{"compound": "carbon (C)", "space_group": "Fd-3m, cubic", "system": "[100] compression with full transverse and shear relaxation", "method": "DFT-r2SCAN", "volume change (at 24% compressive strain) [%]": -12.5, "volume change (at 26% compressive strain) [%]": -12.7, "volume change (at 28% compressive strain) [%]": -12.9, "volume change (at 30% compressive strain) [%]": -12.9}
{"compound": "LaOs4As12", "space_group": "Im-3", "system": "r2SCAN structure", "method": "DFT-HSE06", "ballistic conductance per area (across the (001) plane) [×10¹⁵ S/m²]": 0.217, "ballistic conductance per area (across the (110) plane) [×10¹⁵ S/m²]": 0.220, "ballistic conductance per area (across the (111) plane) [×10¹⁵ S/m²]": 0.232}
{"compound": "zinc-blende gallium phosphide", "system": "phosphorus vacancies, charge state +3, free-carrier scattering neglected", "method": "PBEsol (partly with r2SCAN force constants) + T-matrix and Boltzmann transport", "remark": "the same calculation in r2SCAN missed its lab check on dopants that give free carriers; the defect's scattering is probably a little low; a lower structure may have been missed; this charge state may not be the stable one", "lattice thermal conductivity at 300 K (1e17 defects/cm³) [W/(m K)]": 95.7, "lattice thermal conductivity at 300 K (1e18 defects/cm³) [W/(m K)]": 87.1, "lattice thermal conductivity at 300 K (1e19 defects/cm³) [W/(m K)]": 57.0, "lattice thermal conductivity at 300 K (1e20 defects/cm³) [W/(m K)]": 25.1, "lattice thermal conductivity at 300 K (1e21 defects/cm³) [W/(m K)]": 8.91}
{"compound": "clean germanium (001) surface with a 2×1 reconstruction", "system": "reaction AsH3(g) → AsH2* + H* (dissociative adsorption; AsH2 goes to the Si atom and H to the Ge atom) at the two atoms of one dimer (bare Ge and bare Si), slab model with a 2.56 nm² lateral cell", "method": "transition-state theory on HSE06-D3(BJ)//r2SCAN+rVV10", "remark": "r2SCAN+rVV10 missed its lab check on barriers", "log10 of the rate of crossing the barrier in s⁻¹ (from the gas at 1 Torr, per free site, 500 °C)": 4.4, "log10 of the rate constant of crossing the barrier in s⁻¹ (from the adsorbed state, 300 °C)": 6.7, "log10 of the rate constant of crossing the barrier in s⁻¹ (from the adsorbed state, 400 °C)": 7.6, "log10 of the rate constant of crossing the barrier in s⁻¹ (from the adsorbed state, 500 °C)": 8.3}
{"compound": "H interstitial in low-density amorphous InGaZnO4 (5.24 g/cm³)", "system": "averaged across sites", "method": "HSE06 (relaxed in HSE06)", "remark": "a learned potential made the glass; not checked against measurements; in r2SCAN it would probably ionise first at some sites; a larger cell would probably lower r2SCAN's barrier at some sites", "lowest single-hop barrier (charge -1, from H on metal to a hydroxyl) [eV]": 1.16}
{"compound": "otherwise H-covered Si(001)-2×1", "system": "reaction SiHCl3(g) → SiHCl2* + Cl* (dissociative adsorption) at neighbouring atoms of two dimers in one row (bare Si and bare Si), 2.36 nm² cell", "method": "r2SCAN+rVV10", "remark": "this method missed its lab check on barriers", "activation barrier (from the adsorbed state) [eV]": 0.38, "transition-state energy (relative to the separated reactants) [eV]": -0.01, "reverse barrier [eV]": 2.54, "overall barrier (largest rise from any state to a later one) [eV]": 0.38}
{"compound": "HZO (HfZrO4)", "space_group": "Pc, monoclinic", "system": "Ga incorporated on the Hf sublattice, total spin moment of 2 μB in the +1 charge state and 1 μB in the 0 charge state, with a metastable structure in the +1 charge state", "method": "DD-r2SCAN", "remark": "the same atoms are lower as another defect; such values missed their lab check", "vertical emission energy if radiative (electron capture at charge +1) [eV]": 4.13}
{"compound": "titanium trialuminide (TiAl3)", "space_group": "I4/mmm, tetragonal", "system": "oxygen trapped by the titanium vacancy, O coordination: 3 Al + 1 Ti, vacancy E_f included, O ref.: H2O with H2 evolved, Ti ref.: pure element", "method": "r2SCAN+rVV10 on rescaled r2SCAN geometries", "remark": "not checked against measurements", "solution energy (without zero-point energy) [eV]": 1.85, "solution energy (with zero-point energy from r2SCAN) [eV]": 1.62}
{"compound": "gas-phase ion-pair formation e⁻ + MoCp(CO) → Mo(CO)⁺ + Cp⁻ + e⁻", "method": "CCSD(T)//ωB97X-D3(BJ)", "remark": "not checked against measurements; some of this molecule's thresholds have a large triples correction; a ground state's spin is unsure", "thermochemical threshold energy at 0 K [eV]": 8.80}
{"compound": "an extra Zn atom in densified amorphous SiO2", "system": "Fermi level at mid-gap", "method": "r2SCAN+rVV10 on r2SCAN geometries", "remark": "not checked against measurements; the glass is a bond-switching model; no lower charge was tried", "most stable charge state [e]": 0.00}
{"compound": "gaseous HF", "system": "name: hydrogen fluoride", "method": "r2SCAN-D4//ωB97X-D3(BJ)", "remark": "not checked against measurements", "adiabatic ionization energy [eV]": 15.83}
{"compound": "OH-terminated α-Al2O3(0001) with a bridging-OH coverage of 15.3 per nm²", "system": "reaction O-H* + O-MoCl4* → (O)2MoCl3* + HCl (later ligand exchange; following O-H* + MoCl5 → O-MoCl4* + HCl; the grafted Mo is bonded to one O of the surface), slab model with a 1.37 nm² lateral cell", "method": "transition-state theory on RPBE//r2SCAN+rVV10", "remark": "r2SCAN+rVV10 missed its lab check on barriers", "log10 of the rate constant of crossing the barrier in s⁻¹ (100 °C)": -4.6, "log10 of the rate constant of crossing the barrier in s⁻¹ (200 °C)": -1.1, "log10 of the rate constant of crossing the barrier in s⁻¹ (300 °C)": 1.1, "log10 of the rate constant of crossing the barrier in s⁻¹ (400 °C)": 2.7}
{"compound": "SrPtIn", "space_group": "Pnma, orthorhombic", "system": "r²SCAN geometry, b < a < c setting", "method": "r2SCAN + SOC + Boltzmann transport with a constant mean free path", "remark": "the same calculation in r2SCAN missed its lab check; so anisotropic that a polycrystal's value can lie far from the mean", "apparent carrier density from the size of the mean Hall coefficient at 295 K [×10²² cm⁻³]": 6.03, "Hall mobility at 295 K per nm of mean free path [cm²/(V s)]": 0.502}
{"compound": "α-cristobalite SiO2(101) with 4.9 single silanols per nm²", "system": "N atom (in C8H24N4Ta; bonded to 2 C and Ta; accepting an H bond from O; one of 4 alike) of the adsorbed product of the step O-H* + Ta(NMe2)5 → O-Ta(NMe2)4* + HNMe2, coverage 0.61 per nm²", "method": "r2SCAN ΔSCF on r2SCAN+rVV10 geometries", "remark": "its lab check passed, but had no case like this; the product may have lower forms", "core-level N 1s binding energy (from the vacuum level of the adsorbate-free surface, calibrated to one measured line) [eV]": 403.55}
{"compound": "reaction Ni(iPr-dad)* → Ni* + iPr-dad* on Ni/Si-terminated NiSi(111)", "system": "iPr-dad: 1,4-diisopropyl-1,4-diazabutadiene", "method": "r2SCAN+rVV10//rev-vdW-DF2", "remark": "the same calculation in rev-vdW-DF2 missed its lab check; the barrier may be too low, as DFT didn't follow the whole path; the barrier may be far too high, as the path may not begin at the reactant's lowest pose", "activation barrier from the adsorbed reactant [eV]": 1.14}
{"compound": "the gas-phase dissociative electron attachment e⁻ + RuH3 → RuH2 + H⁻", "method": "ωB97M-V//ωB97X-D3(BJ)", "remark": "not checked against measurements", "thermochemical threshold energy at 0 K [eV]": 1.74}
{"compound": "C2H2 on Hf/N-terminated HfN(100)", "method": "rev-vdW-DF2", "remark": "this method missed its lab check on binding energies; the program warned about an electronic state", "harmonic free energy of adsorption at 10 Pa (200 °C) [eV]": -0.62, "harmonic free energy of adsorption at 10 Pa (300 °C) [eV]": -0.37, "harmonic free energy of adsorption at 10 Pa (400 °C) [eV]": -0.13}
{"compound": "non-crystalline In–Ga–Zn oxide with [In]:[Ga]:[Zn] = 1:3:6", "system": "quenched sample no. 2, free of defects", "method": "r2SCAN ΔSCF", "remark": "such values missed their lab check; a learned potential made the glass", "change in the mean binding-energy difference O 1s less In 3d (relative to crystalline In2O3) [eV]": 0.21, "change in the mean binding-energy difference O 1s less Ga 2p (relative to crystalline β-Ga2O3) [eV]": -0.16, "change in the mean binding-energy difference O 1s less Zn 2p (relative to crystalline ZnO) [eV]": -0.25}
{"compound": "gas-phase dissociative ionization e⁻ + SiH3(nBu) → SiH2(nBu)⁺ + H + 2 e⁻", "method": "CCSD(T)//ωB97X-D3(BJ)", "remark": "not checked against measurements", "thermochemical threshold energy at 0 K [eV]": 10.62}
{"compound": "product complex for the gas-phase protonolysis reaction Rh(CH2CHCH2)3 + HCOOH → Rh(CH2CHCH2)2(HCOO) + CH3CHCH2", "system": "spin multiplicity 1", "method": "PW6B95-D3(BJ)//ωB97X-D3(BJ)", "remark": "not checked against measurements", "enthalpy at 298 K relative to the separated reactants [kJ/mol]": -60.4}
{"compound": "substitutional Re on the Mo site in freestanding MoSi2N4 monolayer", "method": "DFT-HSE06", "remark": "depends on the cell's size; a hybrid suits the metal reservoir poorly; not checked against measurements", "formation energy when neutral (from hcp Re and bcc Mo) [eV]": 2.16}
{"compound": "a-HfO2/a-In3GaZn2O8 stack", "system": "Sn on In's site with added H (charge +2; 4.4 Å into the amorphous In3GaZn2O8 from the interface; nearest its centre are H at 1.4 Å, Sn at 1.4 Å and O at 1.5 Å) in a stack", "method": "PBEsol on HSE06 geometries", "remark": "atoms' shifts narrowly missed their lab check; one small model of the interface", "initial-state O 1s binding-energy shift caused by the defect (one atom 1.5 Å from the defect's centre) [eV]": 0.72, "initial-state O 1s binding-energy shift caused by the defect (one atom 2.0 Å from the defect's centre) [eV]": 1.65, "initial-state O 1s binding-energy shift caused by the defect (one atom 2.2 Å from the defect's centre, the lower in value of 2 sorts there) [eV]": 0.54, "initial-state O 1s binding-energy shift caused by the defect (one atom 2.2 Å from the defect's centre, the higher in value of 2 sorts there) [eV]": 0.82, "initial-state O 1s binding-energy shift caused by the defect (one atom 2.5 Å from the defect's centre) [eV]": 0.22, "initial-state Zn 2p binding-energy shift caused by the defect (one atom 2.6 Å from the defect's centre) [eV]": 0.87}
{"compound": "gas-phase ion-pair formation e⁻ + BMe(OH2) → B(OH2)⁻ (as loosely held pieces) + CH3⁺ + e⁻", "method": "PBE0-D3(BJ)//ωB97X-D3(BJ)", "remark": "not checked against measurements", "thermochemical threshold energy at 0 K [eV]": 8.30}
{"compound": "Ti(0001) with 0.8 Cl per nm² on its terrace", "system": "etch step *Ti + *Cl → TiCl(g) (the Ti is an adatom, and takes Cl from the terrace), 1.19 nm² cell", "method": "RPBE//r2SCAN+rVV10", "remark": "not checked against measurements; its electronic state is in doubt; r2SCAN+rVV10's magnetism here may be an artefact; the saddle may be that of another motion", "activation barrier [eV]": 0.18, "reverse barrier (from the adsorbed products) [eV]": 0.10}